r²SCAN+SOC gives the (010) surface of Ca2Pd2Bi (C2/c) (11.3 Å film) an electronic DOS in a window of about ±0.2 eV centered on the Fermi energy of 0.404 states/eV per atom.
optB88-vdW predicts that a sheet of InSe3 (P1) (2 layers) has a calculated electronic band gap of 0.64 eV.
PBEsol gives Nb incorporated on the W sublattice in D019 Ir3W (#194) (on 1 of 6 sublattice sites) an a of 5.495 Å, a c of 4.389 Å, a mean dopant–neighbour distance over the 12 closest atoms of 2.742 Å and a relative change in volume per atom of 0.362 %.
sX-LDA gives N incorporated on the S sublattice in a sheet of ordered GaSe0.5S0.5 (on 1 of 8 sublattice sites) (remark: doubtful) an electron affinity (EA) of 5.29 eV.
r2SCAN predicts that the Co8Ir (001) surface (#139) (film 3.5 angstroms in thickness) has a maximum local spin moment of 2.044 μB.
PBEsol+SOC predicts that the Mn2BaGe2 (100) surface (#139) (film 4.0 angstroms in thickness) has a surface energy γ of 1.24 J/m^2.
r2SCAN predicts that Sn4In4AuAg3 (#215) (remark: doubtful) has an electronic DOS in a window of about ±0.4 eV centered on the Fermi energy of 0.324 states/eV per atom.
LDA gives a 2D form of ZrSHBr (#160) (4L) (remark: doubtful) an electron affinity (EA) of 6.79 eV.
PBEsol gives Ca incorporated on the In sublattice (site 2 of 2) in super-Cmcm indium antimonide (dopant: Ca, 8.33%) an electronic DOS in a window of about ±0.4 eV centered on the Fermi energy of 0.398 states/eV per atom.
HISS predicts that the LaMgNO (100) surface (#29) (film 8.5 angstroms in thickness) has a calculated min. direct gap of 2.999 eV.
SG4 predicts that AlPd23Sn8 (P4/mmm) has a calculated electronic gap between occupied and empty levels of 0.000 eV.
PBEsol gives Li incorporated on the Ag sublattice (next to 8 Ag and 4 Au) in Ag3Au2 (#139) (on 1 of 15 sublattice sites) an electronic DOS in a window of about ±0.4 eV centered on the Fermi energy of 0.242 states/eV per atom.
HSE06+BSE gives Lu2InF7 (Cmmm) a reflectance at 589 nm of 7.451 % and a refractive index at a wavelength of 589 nm of 1.751.
PET-OMAD-S (machine-learned potential) gives the Pd4Pt5Ru (110) surface (#123) (film 7.7 angstroms in thickness) a surface energy γ of 2.11 J/m^2.
HSE06 gives Mg3SSe2 (#71) a volume per atom of 19.4 A^3/atom.
PBEsol predicts that Al incorporated on the Ge sublattice (site 1 of 2) in Hf3Ge3N8 (#5) (on 1 of 6 sublattice sites) has a calculated largest energy gap near the Fermi level of 1.774 eV and a calculated electronic gap between occupied and empty levels of 0.000 eV.
r²SCAN+D3(BJ) gives Zn substituting for Ga in hexagonal YGaO3 (P63cm) (1 in 6) a cell spin magnetic moment of 1 μB and a maximum local spin moment of 0.171 μB.
PBEsol predicts that the (100) surface of Ba2HfS2Se2 (I4/mmm) (12.3 Å film) has a calculated electronic band gap of 0.69 eV.
mBEEF gives Cu3NiLa3 (#2) an electronic DOS in a window of about ±0.4 eV centered on the Fermi energy of 0.727 states/eV per atom.
SevenNet-l3i5+D3(BJ) (machine-learned potential) predicts that I incorporated on the Te sublattice (next to 2 Bi, 3 In and 1 Sb) in BiIn2SbTe4 (#10) (on 1 of 16 sublattice sites) has a substitution energy E_sub of -0.27 eV.
r2SCAN gives a neutral Sr vacancy (10-fold site) in Sr3AlO4H (I4/mcm) (36-atom cell) a mean radial displacement of the defect's first coordination shell (positive outward) of 0.199 Å and a displacement d_max of the most displaced host atom of 0.224 Å.
HISS predicts that InFe2Zr2 (#127) (remark: doubtful: the cells may be in different spin or electronic states, so their differences needn't come from the stated change) has an electronic DOS in a window of about ±0.4 eV centered on the Fermi energy of 0.355 states/eV per atom, a spin polarization near E_F of -6.05 % and a maximum local spin moment of 3.215 μB.
PBEsol gives Zn2Cu7Ca3 (#166) a volume per atom of 15.9 A^3/atom.
LDA gives AgMgSr (#69) an electronic DOS in a window of about ±0.4 eV centered on the Fermi energy of 0.593 states/eV per atom.